Relaxed structures from a DFT study of interstitial O near the interface of orthorhombic HfO2(100) on amorphous SiO2

They can include metastable forms and reference structures, such as a clean host or a free molecule. Learned potentials proposed many of the starting structures, and made any amorphous part.

A periodic cell (Hf50O175Si37, charge -1, net moment 1 μB), relaxed in r2SCAN:
262
Lattice="11.2608 0 0 0.0512 11.2991 0 0 0 25.829" pbc="T T T"
O 11.155 10.231 0.029
O 6.706 1.086 0.128
O 2.872 6.025 0.151
O 4.931 7.652 0.214
O 7.237 8.867 0.24
O 9.272 1.927 0.287
O 0.339 6.783 0.314
O 4.853 4.16 0.397
O 2.438 10.93 0.373
Hf 2.391 1.847 0.934
Hf 9.065 4.142 0.936
Hf 1.088 4.976 0.951
Hf 3.543 9.319 1.105
Hf 11.251 8.59 1.196
Hf 5.867 2.808 1.339
Hf 4.617 5.883 1.288
Hf 6.805 10.699 1.254
Hf 10.418 0.627 1.43
Hf 8.193 7.404 1.389
O 8.754 10.726 1.733
O 4.218 1.608 1.753
O 10.85 3.724 1.83
O 6.56 6.194 1.847
O 1.858 8.421 1.877
O 0.943 1.103 2.429
O 7.662 3.344 2.393
O 1.987 3.403 2.392
O 5.314 10.059 2.39
O 9.882 7.919 2.542
O 3.19 5.579 2.633
O 8.862 5.61 2.556
O 6.459 1.035 2.707
O 4.162 7.889 2.651
O 10.985 10.207 2.672
O 0.721 6.124 2.935
O 7.47 8.66 2.945
O 5.277 4.012 3.009
O 3.018 10.666 2.984
O 9.763 1.653 3.091
Hf 4.595 0.517 3.588
Hf 0.23 2.86 3.607
Hf 7.044 5.117 3.626
Hf 2.438 7.309 3.623
Hf 9.216 9.687 3.715
Hf 7.914 1.856 4.008
Hf 3.37 4.036 3.959
Hf 10.278 6.293 4.006
Hf 5.639 8.571 3.982
Hf 1.267 10.86 3.965
O 3.393 1.92 4.374
O 5.787 6.472 4.446
O 10.259 4.242 4.505
O 1.271 8.767 4.478
O 8.103 11.142 4.499
O 0.501 1.301 4.99
O 7.279 3.593 5.036
O 9.592 8.101 5.017
O 5.054 10.336 4.994
O 2.734 5.814 5.1
O 1.622 3.555 5.188
O 8.415 5.88 5.203
O 10.681 10.365 5.233
O 6.149 1.357 5.291
O 3.962 8.049 5.267
O 7.103 8.939 5.543
O 9.135 2.068 5.749
O 4.459 4.081 5.68
O 0.18 6.51 5.718
O 2.433 11.038 5.712
Hf 2.312 1.805 6.241
Hf 4.575 6.194 6.245
Hf 0.105 8.631 6.233
Hf 9.025 4.121 6.29
Hf 6.842 10.922 6.254
Hf 10.332 0.666 6.577
Hf 8.173 7.523 6.556
Hf 3.628 9.627 6.607
Hf 5.831 2.939 6.69
Hf 1.364 5.118 6.657
O 6.182 5.149 6.994
O 4.119 1.68 7.126
O 6.213 7.186 7.076
O 1.885 8.5 7.123
O 8.678 10.83 7.14
O 10.86 3.991 7.167
O 0.841 1.167 7.557
O 9.931 7.95 7.632
O 5.416 10.173 7.562
O 3.179 5.616 7.707
O 7.729 3.342 7.788
O 8.627 5.754 7.814
O 11.047 10.203 7.78
O 6.527 1.127 7.928
O 1.982 3.378 7.909
O 4.11 8.062 7.974
O 0.753 6.205 8.354
O 7.609 8.683 8.352
O 3.077 10.808 8.359
O 9.774 1.681 8.454
O 5.219 3.611 8.604
Hf 9.26 9.764 8.85
Hf 4.737 0.659 8.91
Hf 0.179 2.866 8.919
Hf 6.888 5.093 8.93
Hf 2.464 7.388 8.905
Hf 1.247 10.8 9.125
Hf 10.14 6.401 9.158
Hf 5.731 8.61 9.161
Hf 7.911 1.896 9.338
Hf 3.392 3.98 9.378
O 5.64 6.495 9.631
O 1.211 8.747 9.66
O 10.244 4.319 9.797
O 3.486 1.903 9.995
O 8.268 11.203 9.975
O 0.66 1.222 10.082
O 5.205 10.396 10.119
O 9.566 8.155 10.215
O 2.713 5.803 10.272
O 7.265 3.682 10.434
O 8.377 5.946 10.386
O 10.698 10.36 10.352
O 6.154 1.422 10.601
O 1.585 3.528 10.614
O 3.88 8.144 10.594
O 11.244 6.534 10.995
O 6.933 8.857 10.956
O 4.612 4.262 11.094
O 2.27 10.787 11.13
O 9.107 2.192 11.163
Hf 4.447 6.363 11.445
Hf 0.111 8.638 11.417
Hf 2.163 1.524 11.509
Hf 9.015 4.258 11.479
Hf 6.691 10.87 11.603
Hf 9.913 0.392 11.669
Hf 1.228 5.265 11.836
Hf 8.203 7.53 11.817
Hf 5.894 3.009 12.103
O 6.368 6.32 12.143
O 1.779 8.169 12.309
Hf 3.326 9.412 12.282
O 10.82 3.976 12.489
O 0.267 1.463 12.599
O 8.415 10.978 12.566
O 3.004 5.777 12.833
O 9.871 8.141 12.874
O 10.963 10.281 12.922
O 3.465 1.013 12.963
O 8.767 5.77 12.971
O 5.141 10.329 13.013
O 6.091 1.224 13.107
O 1.902 3.253 13.241
O 7.466 3.755 13.221
O 4.606 7.676 13.201
Si 0.286 2.86 13.385
O 4.557 3.393 13.607
Si 6.096 7.174 13.569
O 7.286 8.216 13.552
Si 4.783 0.48 13.744
O 0.79 5.815 13.775
Si 10.313 9.245 13.999
Si 7.815 5.107 14.127
O 2.724 9.812 14.174
Si 2.271 6.083 14.319
Si 3.162 3.472 14.369
O 6.479 5.949 14.611
O 0.311 8.695 14.839
O 11.011 2.693 14.854
O 9.181 9.596 15.105
O 2.874 4.841 15.174
O 2.531 7.391 15.208
Si 1.89 8.884 15.174
O 4.76 0.634 15.38
O 2.841 2.306 15.459
O 8.71 4.95 15.464
O 0.397 0.287 15.942
Si 11.048 1.759 16.167
Si 4.093 1.789 16.335
O 9.489 7.341 16.425
O 5.033 3.124 16.506
O 9.496 1.551 16.574
Si 9.191 8.934 16.595
Si 9.4 5.754 16.697
O 1.815 9.5 16.698
O 10.801 5.011 17.043
Si 0.581 10.453 17.12
O 0.569 2.618 17.294
O 7.479 3.074 17.263
O 7.765 9.142 17.394
O 10.425 9.665 17.378
Si 6.018 3.57 17.705
Si 8.669 2.16 17.814
O 3.679 1.364 17.855
Si 11.06 3.795 18.096
O 6.072 5.145 18.112
O 8.615 5.552 18.082
O 0.848 0.002 18.469
O 8.018 0.943 18.642
O 9.703 3.081 18.67
Si 7.059 8.899 18.859
O 5.559 2.742 19.015
Si 7.316 5.793 18.97
O 5.447 9.055 19.15
Si 4.252 1.842 19.314
O 0.677 4.299 19.329
O 7.286 7.364 19.258
O 1.268 6.886 19.656
Si 8.412 0.081 19.945
O 7.785 9.92 19.885
Si 0.331 10.935 19.936
O 0.537 9.353 20.043
O 10.042 11.26 20.04
O 4.723 0.543 20.127
Si 1.161 5.424 20.349
O 3.29 2.662 20.352
O 7.462 5.055 20.393
O 3.074 8.722 20.379
Si 1.54 8.221 20.54
Si 4.681 8.78 20.577
O 2.634 5.103 20.896
O 1.002 0.461 21.101
O 7.946 0.895 21.233
O 5.079 4.361 21.164
O 5.187 7.425 21.311
Si 3.569 3.905 21.396
O 0.181 5.512 21.639
Si 4.688 0.178 21.708
Si 6.575 4.622 21.67
O 5.066 9.906 21.682
O 1.07 7.931 22.066
O 7.212 3.266 22.247
O 3.258 0.433 22.347
Si 7.228 1.671 22.416
Si 1.688 0.676 22.533
O 5.737 1.069 22.552
O 6.489 5.773 22.808
Si 0.45 6.615 22.806
Si 5.452 7.023 22.865
O 3.384 3.676 22.993
O 1.393 2.159 23.111
O 4.07 6.689 23.612
O 10.349 6.777 23.648
O 1.219 10.897 23.635
O 6.154 8.226 23.715
O 8.099 1.409 23.757
O 1.61 6.206 23.834
Si 2.512 2.862 24.102
Si 2.814 6.965 24.639
O 3.307 1.741 24.924
O 2.645 8.495 25.125
Si 10.143 6.449 25.242
Si 5.853 8.692 25.22
Si 1.135 11.073 25.226
Si 7.904 1.933 25.251
O 1.872 3.591 25.457
O 10.634 4.8 25.484
O 7.406 3.434 25.588
O 5.18 10.116 25.604
O 0.576 1.245 25.733
O 8.592 5.906 25.775
O 9.646 7.996 25.826

A periodic cell (Hf50O175Si37), relaxed in r2SCAN:
262
Lattice="11.2608 0 0 0.0512 11.2991 0 0 0 25.829" pbc="T T T"
O 9.628 7.993 0.009
O 11.149 10.24 0.024
O 6.692 1.093 0.113
O 2.86 6.029 0.162
O 4.922 7.65 0.21
O 9.259 1.923 0.298
O 0.329 6.786 0.323
O 7.222 8.852 0.267
O 4.837 4.153 0.411
O 2.436 10.93 0.374
Hf 2.388 1.857 0.932
Hf 9.064 4.135 0.947
Hf 1.082 4.978 0.946
Hf 3.531 9.302 1.067
Hf 11.234 8.598 1.186
Hf 6.794 10.708 1.232
Hf 5.871 2.806 1.337
Hf 4.605 5.883 1.286
Hf 10.416 0.625 1.425
Hf 8.183 7.391 1.404
O 8.745 10.703 1.731
O 4.214 1.603 1.758
O 10.857 3.699 1.829
O 6.548 6.181 1.857
O 1.834 8.448 1.888
O 0.942 1.104 2.434
O 7.669 3.328 2.416
O 2.007 3.408 2.422
O 5.317 10.057 2.383
O 8.858 5.602 2.566
O 4.123 7.882 2.623
O 9.88 7.923 2.559
O 6.462 1.034 2.687
O 3.196 5.578 2.652
O 10.987 10.211 2.67
O 0.708 6.129 2.94
O 5.284 3.987 3.021
O 7.469 8.6 3.01
O 3.016 10.681 3.005
O 9.76 1.619 3.107
Hf 4.597 0.534 3.563
Hf 0.258 2.869 3.593
Hf 7.028 5.097 3.633
Hf 2.393 7.311 3.611
Hf 9.226 9.678 3.702
Hf 5.606 8.531 3.934
Hf 7.912 1.812 4.013
Hf 3.417 4.073 4.003
Hf 10.26 6.313 4.018
Hf 1.271 10.841 3.957
O 3.473 1.963 4.43
O 5.732 6.456 4.432
O 10.321 4.27 4.503
O 1.206 8.764 4.5
O 7.975 11.014 4.473
O 0.554 1.313 4.994
O 7.272 3.562 5.046
O 4.997 10.325 4.994
O 2.726 5.814 5.102
O 9.5 8.113 5.069
O 1.67 3.554 5.198
O 8.419 5.828 5.189
O 3.877 8.056 5.228
O 6.114 1.324 5.262
O 10.638 10.399 5.259
O 9.219 2.096 5.68
O 4.618 4.227 5.727
O 0.159 6.541 5.734
O 6.761 8.676 5.689
O 2.435 11.041 5.72
Hf 2.339 1.821 6.247
Hf 6.681 10.812 6.184
Hf 9.079 4.094 6.265
Hf 4.547 6.323 6.253
Hf 11.282 8.641 6.266
Hf 10.466 0.753 6.554
Hf 1.355 5.126 6.637
Hf 8.063 7.398 6.606
Hf 3.592 9.625 6.615
Hf 5.83 2.866 6.656
O 8.513 0.172 6.981
O 6.39 6.133 7.073
O 1.86 8.544 7.148
O 8.336 10.047 7.148
O 4.105 1.702 7.176
O 10.915 3.954 7.152
O 0.924 1.138 7.612
O 7.62 3.4 7.679
O 3.143 5.647 7.671
O 9.902 7.893 7.675
O 5.38 10.163 7.658
O 8.76 5.639 7.81
O 4.242 7.924 7.836
O 10.87 10.256 7.816
O 2.01 3.391 7.901
O 6.411 1.182 7.969
O 9.801 1.815 8.419
O 5.238 3.929 8.417
O 0.777 6.201 8.361
O 7.486 8.256 8.443
O 3.051 10.732 8.391
Hf 0.222 2.89 8.943
Hf 6.929 5.189 8.885
Hf 2.488 7.382 8.87
Hf 4.706 0.608 8.962
Hf 9.181 9.586 8.99
Hf 1.19 10.77 9.131
Hf 10.181 6.36 9.176
Hf 7.92 1.876 9.267
Hf 3.429 4.021 9.328
Hf 5.664 8.621 9.292
O 1.179 8.713 9.643
O 5.63 6.519 9.674
O 10.3 4.32 9.833
O 8.188 11.164 9.835
O 3.509 1.935 9.969
O 0.602 1.201 10.118
O 2.72 5.796 10.245
O 9.585 8.081 10.274
O 5.119 10.396 10.267
O 7.282 3.663 10.359
O 8.377 5.921 10.385
O 10.66 10.308 10.377
O 3.867 8.144 10.518
O 6.161 1.419 10.605
O 1.606 3.508 10.612
O 0.029 6.526 11.021
O 6.997 8.898 10.954
O 9.11 2.156 11.123
O 4.632 4.258 11.051
O 2.235 10.793 11.101
Hf 4.442 6.353 11.433
Hf 2.178 1.53 11.496
Hf 9.006 4.219 11.466
Hf 0.162 8.61 11.456
Hf 6.72 10.909 11.636
Hf 10.02 0.414 11.68
Hf 1.239 5.226 11.845
Hf 8.215 7.5 11.854
Hf 5.904 3.005 12.069
O 6.367 6.315 12.141
O 1.86 8.193 12.29
Hf 3.375 9.48 12.275
O 10.819 3.949 12.5
O 8.476 11.005 12.507
O 0.319 1.457 12.639
O 3.016 5.76 12.821
O 3.499 0.948 12.912
O 9.886 8.141 12.887
O 11.003 10.273 12.94
O 8.774 5.751 12.966
O 6.116 1.232 13.111
O 5.211 10.318 13.07
O 1.917 3.258 13.243
O 7.47 3.75 13.19
O 4.612 7.696 13.152
Si 0.303 2.861 13.419
O 4.556 3.368 13.569
Si 6.088 7.168 13.565
O 7.288 8.201 13.558
Si 4.816 0.48 13.758
O 0.81 5.81 13.775
Si 10.34 9.241 14.015
Si 7.81 5.095 14.121
O 2.746 9.832 14.152
Si 2.294 6.083 14.312
Si 3.183 3.474 14.367
O 6.465 5.934 14.596
O 0.348 8.673 14.825
O 11.02 2.684 14.879
O 9.209 9.597 15.116
O 2.91 4.847 15.166
O 2.579 7.401 15.174
Si 1.925 8.888 15.156
O 4.771 0.651 15.384
O 2.848 2.303 15.444
O 8.701 4.942 15.457
O 0.402 0.277 15.958
Si 11.045 1.743 16.193
Si 4.094 1.8 16.341
O 9.499 7.331 16.404
O 5.023 3.143 16.497
O 9.49 1.536 16.588
Si 9.215 8.922 16.606
Si 9.401 5.745 16.69
O 1.855 9.5 16.677
O 10.796 4.991 17.031
Si 0.615 10.435 17.126
O 7.47 3.079 17.244
O 0.563 2.6 17.322
O 7.792 9.138 17.404
O 10.467 9.632 17.379
Si 6.014 3.586 17.697
Si 8.65 2.162 17.815
O 3.678 1.373 17.854
Si 11.047 3.789 18.105
O 6.075 5.161 18.101
O 8.616 5.561 18.076
O 0.956 11.26 18.48
O 7.977 0.96 18.648
O 9.682 3.085 18.67
Si 7.07 8.903 18.868
O 5.551 2.762 19.007
Si 7.318 5.8 18.967
O 5.455 9.058 19.152
Si 4.253 1.853 19.314
O 0.659 4.306 19.334
O 7.294 7.368 19.269
O 1.249 6.894 19.667
Si 8.415 0.092 19.934
O 7.794 9.928 19.889
Si 0.335 10.936 19.936
O 10.049 11.292 19.962
O 4.734 0.557 20.125
O 0.511 9.356 20.098
O 3.284 2.667 20.351
O 7.458 5.052 20.386
Si 1.146 5.428 20.354
O 3.066 8.726 20.367
Si 1.534 8.223 20.555
Si 4.674 8.782 20.571
O 2.619 5.106 20.902
O 0.982 0.478 21.106
O 7.983 0.891 21.245
O 5.069 4.369 21.16
O 5.174 7.427 21.311
Si 3.561 3.911 21.393
O 0.166 5.511 21.646
Si 4.689 0.182 21.703
Si 6.569 4.62 21.66
O 5.049 9.908 21.68
O 1.094 7.916 22.089
O 7.204 3.263 22.237
O 3.258 0.456 22.338
Si 7.238 1.67 22.408
Si 1.686 0.686 22.528
O 5.752 1.055 22.551
O 6.483 5.769 22.803
Si 0.446 6.607 22.814
Si 5.448 7.018 22.859
O 3.384 3.681 22.995
O 1.389 2.164 23.122
O 4.065 6.689 23.616
O 1.227 10.903 23.635
O 10.346 6.778 23.66
O 6.16 8.214 23.716
O 8.107 1.425 23.757
O 1.598 6.183 23.851
Si 2.514 2.868 24.101
Si 2.805 6.953 24.634
O 3.307 1.749 24.933
O 2.631 8.483 25.129
Si 7.899 1.94 25.247
Si 10.132 6.448 25.248
Si 5.855 8.682 25.216
Si 1.134 11.081 25.221
O 1.871 3.594 25.465
O 10.628 4.799 25.499
O 7.402 3.438 25.606
O 5.181 10.109 25.591
O 0.575 1.251 25.74
O 8.585 5.9 25.79

A periodic cell (Hf50O175Si37), relaxed in r2SCAN:
262
Lattice="11.2608 0 0 0.0512 11.2991 0 0 0 25.829" pbc="T T T"
O 11.142 10.251 0.018
O 6.698 1.092 0.134
O 2.858 6.034 0.166
O 4.924 7.658 0.202
O 9.261 1.932 0.299
O 0.32 6.777 0.318
O 7.228 8.863 0.256
O 4.835 4.152 0.431
O 2.431 10.934 0.373
Hf 2.401 1.854 0.93
Hf 9.057 4.138 0.947
Hf 1.071 4.964 0.926
Hf 3.538 9.316 1.075
Hf 11.241 8.599 1.167
Hf 6.802 10.705 1.246
Hf 4.609 5.897 1.279
Hf 10.421 0.638 1.425
Hf 5.868 2.803 1.354
Hf 8.191 7.401 1.393
O 8.754 10.721 1.737
O 4.219 1.594 1.765
O 10.847 3.715 1.837
O 6.55 6.191 1.859
O 1.845 8.427 1.868
O 0.944 1.112 2.438
O 7.667 3.342 2.419
O 1.998 3.412 2.402
O 5.324 10.059 2.393
O 9.891 7.922 2.533
O 8.853 5.612 2.57
O 4.157 7.898 2.622
O 6.465 1.03 2.716
O 3.23 5.579 2.666
O 10.998 10.211 2.657
O 0.724 6.114 2.934
O 5.288 3.965 3.049
O 7.482 8.641 2.977
O 3.019 10.665 2.996
O 9.762 1.64 3.109
Hf 4.596 0.508 3.587
Hf 0.242 2.86 3.606
Hf 7.019 5.116 3.637
Hf 2.422 7.319 3.579
Hf 9.236 9.699 3.688
Hf 7.914 1.847 4.017
Hf 3.391 4.031 3.978
Hf 10.281 6.288 3.992
Hf 5.638 8.559 3.963
Hf 1.266 10.862 3.96
O 3.418 1.925 4.405
O 5.734 6.459 4.441
O 10.264 4.239 4.516
O 1.258 8.762 4.474
O 8.091 11.111 4.509
O 0.503 1.303 5.004
O 9.599 8.113 5.01
O 5.055 10.321 5.005
O 7.252 3.595 5.072
O 2.691 5.821 5.1
O 1.634 3.548 5.199
O 8.409 5.872 5.213
O 3.913 8.072 5.22
O 10.684 10.368 5.229
O 6.147 1.322 5.299
O 7.035 8.874 5.606
O 4.505 4.136 5.718
O 0.152 6.511 5.732
O 2.43 11.033 5.718
O 9.119 2.06 5.763
Hf 4.426 6.272 6.21
Hf 0.124 8.637 6.231
Hf 2.299 1.802 6.251
Hf 9.026 4.114 6.291
Hf 6.844 10.879 6.258
Hf 8.252 7.533 6.538
Hf 10.329 0.655 6.581
Hf 3.637 9.641 6.604
Hf 5.82 2.876 6.668
Hf 1.322 5.107 6.661
O 6.322 6.907 6.967
O 4.116 1.671 7.143
O 6.13 5.475 7.108
O 1.911 8.497 7.122
O 8.674 10.797 7.138
O 10.851 3.982 7.181
O 0.836 1.153 7.572
O 9.96 7.948 7.644
O 5.409 10.176 7.602
O 3.131 5.611 7.694
O 7.657 3.391 7.763
O 8.628 5.754 7.825
O 11.036 10.199 7.784
O 6.523 1.126 7.934
O 1.974 3.365 7.912
O 4.19 7.967 7.878
O 7.575 8.63 8.323
O 9.755 1.698 8.441
O 0.756 6.205 8.367
O 3.078 10.772 8.368
O 5.232 3.715 8.525
Hf 4.738 0.638 8.928
Hf 0.181 2.858 8.935
Hf 2.489 7.389 8.886
Hf 9.24 9.736 8.858
Hf 6.936 5.095 9.02
Hf 1.238 10.79 9.132
Hf 10.154 6.387 9.171
Hf 5.718 8.639 9.211
Hf 7.913 1.885 9.339
Hf 3.402 3.983 9.356
O 5.688 6.531 9.632
O 1.214 8.733 9.647
O 10.245 4.308 9.809
O 3.495 1.912 9.975
O 8.249 11.196 9.951
O 0.639 1.212 10.098
O 9.564 8.134 10.214
O 5.175 10.398 10.176
O 2.728 5.799 10.256
O 10.689 10.339 10.349
O 8.389 5.925 10.414
O 7.283 3.658 10.453
O 3.888 8.143 10.529
O 6.152 1.42 10.602
O 1.594 3.521 10.613
O 11.252 6.522 11.005
O 6.955 8.87 10.95
O 4.644 4.268 11.06
O 2.27 10.793 11.118
O 9.123 2.177 11.166
Hf 4.455 6.363 11.426
Hf 0.129 8.622 11.419
Hf 2.175 1.527 11.507
Hf 9.036 4.238 11.514
Hf 6.711 10.882 11.625
Hf 9.958 0.388 11.677
Hf 1.247 5.257 11.841
Hf 8.215 7.526 11.833
Hf 5.898 3.007 12.12
O 6.373 6.317 12.139
O 1.817 8.164 12.275
Hf 3.348 9.429 12.273
O 10.839 3.968 12.503
O 0.296 1.458 12.614
O 8.445 10.979 12.557
O 3.031 5.769 12.824
O 3.494 1.01 12.939
O 9.883 8.139 12.873
O 10.99 10.268 12.92
O 8.772 5.769 12.986
O 5.165 10.328 13.03
O 6.112 1.224 13.117
O 1.918 3.257 13.245
O 7.472 3.759 13.226
O 4.613 7.695 13.156
Si 0.306 2.853 13.406
O 7.285 8.22 13.545
O 4.562 3.398 13.598
Si 6.094 7.178 13.56
Si 4.8 0.48 13.753
O 0.817 5.824 13.767
Si 10.335 9.237 14.005
Si 7.812 5.112 14.142
O 2.729 9.824 14.146
Si 2.299 6.088 14.313
Si 3.174 3.476 14.377
O 6.469 5.957 14.605
O 0.339 8.674 14.822
O 11.018 2.684 14.866
O 9.205 9.589 15.109
O 2.895 4.849 15.174
O 2.577 7.404 15.181
Si 1.914 8.887 15.16
O 4.766 0.64 15.382
O 2.85 2.306 15.456
O 8.699 4.952 15.477
O 0.405 0.28 15.948
Si 11.049 1.747 16.183
Si 4.1 1.794 16.343
O 9.502 7.336 16.42
O 5.035 3.133 16.503
O 9.495 1.538 16.583
Si 9.211 8.927 16.604
Si 9.407 5.751 16.707
O 1.844 9.501 16.679
O 10.805 4.997 17.037
Si 0.607 10.443 17.122
O 0.571 2.605 17.307
O 7.481 3.078 17.252
O 7.787 9.142 17.402
O 10.457 9.647 17.376
Si 6.024 3.579 17.703
Si 8.663 2.159 17.817
O 3.684 1.367 17.857
Si 11.06 3.788 18.102
O 6.086 5.154 18.11
O 8.63 5.558 18.096
O 0.942 11.274 18.474
O 7.994 0.956 18.649
O 9.698 3.08 18.671
Si 7.069 8.904 18.866
O 5.56 2.752 19.012
Si 7.325 5.798 18.977
O 5.454 9.056 19.15
Si 4.258 1.847 19.316
O 0.677 4.299 19.33
O 7.295 7.369 19.267
O 1.258 6.889 19.662
Si 8.417 0.089 19.941
O 7.791 9.928 19.89
Si 0.337 10.934 19.933
O 10.05 11.28 19.988
O 4.734 0.549 20.126
O 0.522 9.354 20.08
Si 1.158 5.423 20.35
O 3.292 2.664 20.352
O 7.466 5.059 20.4
O 3.07 8.723 20.37
Si 1.539 8.22 20.549
Si 4.678 8.779 20.571
O 2.631 5.106 20.9
O 0.994 0.473 21.1
O 7.979 0.895 21.246
O 5.08 4.367 21.158
O 5.177 7.423 21.311
Si 3.571 3.91 21.391
O 0.178 5.504 21.642
Si 4.692 0.177 21.705
Si 6.574 4.622 21.67
O 5.057 9.904 21.681
O 1.089 7.916 22.08
O 7.208 3.265 22.249
O 3.262 0.443 22.344
Si 7.236 1.671 22.414
Si 1.692 0.683 22.525
O 5.75 1.057 22.551
O 6.48 5.77 22.814
Si 0.449 6.604 22.807
Si 5.446 7.021 22.861
O 3.395 3.68 22.992
O 1.399 2.163 23.114
O 4.063 6.693 23.619
O 10.344 6.769 23.648
O 1.223 10.907 23.633
O 6.157 8.224 23.712
O 8.1 1.419 23.765
O 1.597 6.19 23.851
Si 2.523 2.865 24.095
Si 2.804 6.961 24.637
O 3.316 1.749 24.931
O 2.629 8.492 25.128
Si 10.13 6.445 25.237
Si 5.856 8.694 25.212
Si 1.131 11.088 25.219
Si 7.896 1.941 25.254
O 1.875 3.594 25.452
O 10.62 4.79 25.485
O 7.396 3.438 25.61
O 5.181 10.118 25.6
O 0.578 1.26 25.741
O 8.585 5.904 25.788
O 9.632 7.997 25.817
